crystal & space group & method & remark & result \\
\hline
CuPd$_{2}$Sn & P4/mmm, #123 & PBEsol & - & atomic volume 15.1 Å^3/atom \\
BaPb$_{2}$N$_{2}$ & P$\bar{3}$m1, #164 & PBEsol & without LO-TO splitting & ω$_{max}$(Γ) 457 cm^-1 \\